Calculated properties

Formula	Symmetry	Theory	Remark	ΔE_mix vs. Pm Pb3ZrTi2O9 and Pm Pb3ZrHf2O9 [meV atom⁻¹]
Pb3ZrHfTiO9	Pm	MACE-MPA-0+D3(BJ) (machine-learned potential)	doubtful: the cell and its end members may not have kept one structure	1.094